Calculated properties

We ran r2SCAN on a neutral O-site vacancy (VO) in CuOY<sub>3</sub> (#63) (30-atom cell) and found that its mean density of states in a window of roughly ±0.4 eV centred on E<sub>F</sub> is 0.804 states/eV per atom.
When the (100) surface plane of RhTi<sub>7</sub> (#71) (7.7 Å film) is calculated with HSE06, the electron work function is 3.48 eV.
We ran HSE06 on the (100) surface of SrMg2PtSi (I4mm) (6.6 Å film) and found that its theoretical band gap is 0.00 eV.
When Ge on the Se site (GeSe) (site 2 of 2) in niobium diselenide (#194) (1 in 32) is calculated with r2SCAN+rVV10+SOC, the mean density of states in a window of roughly ±0.4 eV centred on E<sub>F</sub> is 0.592 states/eV per atom.